DFT results

Task: estimate the one-shot HSE06 on r²SCAN+rVV10 orbitals and geometries result for an isolated slab with 8 metal-atom layers built from bulk ferroelectric Pca21 Hf0.5Zr0.5O2 in the (101) orientation ([001] polar axis, Hf and Zr on alternating atomic planes, HF adsorbed on both surfaces at 3 per 37 Å² each) (remark: not checked against measurements).
Answer: energy of the crystal that it was cut from relative to the bulk monoclinic (P21/c) phase 66.1 meV per cation

Task: estimate the LDA on r²SCAN+rVV10 geometries result for a free-standing (111) film of 5 cation layers cut from cubic (Fm-3m) HfO2 (with 2 × (O replaced by NH) on each face per 44 Å² cell) (remark: not checked against measurements).
Answer: energy of the crystal that it was cut from relative to the bulk monoclinic (P21/c) phase 166.0 meV per cation